{"compound": "C₇H₁₀ClN₃O₃S", "space_group": "P1̄", "method": "r²SCAN+rVV10", "shortest H–N bond length [Å]": 1.01, "shortest C–H bond length [Å]": 1.08, "shortest C–N bond length [Å]": 1.33, "shortest C–C bond length [Å]": 1.39, "shortest O–S bond length [Å]": 1.46, "shortest C–Cl bond length [Å]": 1.73}
{"compound": "HfTiNb6", "space_group": "Cmmm", "method": "r²SCAN", "shortest Ti–Nb bond length [Å]": 2.82, "shortest Nb–Nb bond length [Å]": 2.85, "shortest Hf–Nb bond length [Å]": 2.89}